First-principles data

Compound; Symmetry; Theory; Reflectance (450 nm) [%]; Reflectance (550 nm) [%]; Reflectance (633 nm) [%]; Reflectance (650 nm) [%]
Ca2TiPt4Si3; P-4m2, #115; r2SCAN; 46; 47; 49; 48
BaRhO3; P63/mmc; r2SCAN; 20; 19; 15; 15
YbAgAuSi2; I-4m2, #119; r2SCAN; 43; 43; 44; 43
Cu3Au12Al; P4/mmm, #123; r2SCAN; 46; 58; 80; 83
LaPdSb; P63mc, #186; r²SCAN+rVV10; 41; 47; 54; 55
Sr2NiSn6; P-3m1; r2SCAN; 61; 61; 63; 63
Sc6RhBi2; P-62m, #189; r2SCAN; 41; 37; 41; 41
Mg2RhIr; Fm-3m; r2SCAN; 49; 57; 65; 67
Sc4SbTe2Se; P2/m, #10; r2SCAN; 30; 30; 31; 31
Zr3NbAl12; P4mm, #99; r2SCAN; 54; 55; 57; 56
PdCu2Ga3; Pmc21, #26; r2SCAN; 63; 61; 63; 63
Mg2Rh5ZnAs2; P4/mbm, #127; r2SCAN; 46; 54; 57; 57
La4In5; P63/mcm; r2SCAN; 55; 64; 65; 65
IrZnGa2; Cmcm, #63; r2SCAN; 42; 47; 54; 55
Na2MgPdH6; P4/mmm; r2SCAN; 22; 58; 60; 61
Mg3Ga; P63/mmc, #194; r2SCAN; 83; 80; 77; 76